At the rev-vdW-DF2 level, the reaction HCOOH* → COOH* + H* on Ru(0001) precovered with 1.3 cod per nm² (1.59 nm² cell, cod: 1,5-cyclooctadiene) (remark: this method missed its lab check on clean surfaces' barriers; any barrier to entering the layer is left out) shows an apparent activation energy relative to the gas-phase reactant of -0.50 eV.

According to rev-vdW-DF2, the reaction Rh(acac)(cod)* → Rh(acac)* + cod* on Rh(211) precovered with 5.6 Al per nm² (1.78 nm² cell, acac: acetylacetonate, cod: 1,5-cyclooctadiene) (remark: this method missed its lab check on clean surfaces' barriers) has an apparent activation energy relative to the gas-phase reactant of -2.30 eV.

At the RPBE//rev-vdW-DF2 level, H loss from adsorbed HCHO to give HCO* and H* on Mo(110) after preadsorption of 2.3 C5H5 per nm² (A = 1.75 nm²) (remark: any barrier to entering the layer is left out) shows an apparent activation energy relative to the gas-phase reactant of -0.91 eV.

At the rev-vdW-DF2 level, the reaction O2* → 2 O* on Ir(211) precovered with 9.1 O per nm² (1.09 nm² cell) (remark: this method missed its lab check on clean surfaces' barriers; the layer has a lower arrangement that the search missed; the layer rearranges into a higher form than its reference, and a lower one may exist; the search may have missed a lower arrangement of the layer; any barrier to entering the layer is left out) shows an apparent activation energy relative to the gas-phase reactant of -0.86 eV.